First-principles data

compound, symmetry, case, method, remark, calculated smallest direct gap [eV]
AgMnTiS4, Imma, -3% biaxial strain in the (001) plane, HSE06 hybrid DFT, doubtful, 0.388